Formula	Case	Theory	Remark	Interaction energy ΔE_int at 0.3 Å [eV]	Interaction energy ΔE_int at 0.35 Å [eV]	Interaction energy ΔE_int at 0.4 Å [eV]	Interaction energy ΔE_int at 0.45 Å [eV]	Interaction energy ΔE_int at 0.5 Å [eV]	Interaction energy ΔE_int at 0.6 Å [eV]
two-atom system of uncharged Ti and Hf in free space	lowest-lying state found, measured from the free-atom dissociation limit	scalar-relativistic ωB97M-V	not checked against measurements	8901.9	5926.1	4040.6	2807.6	2001.0	1087.6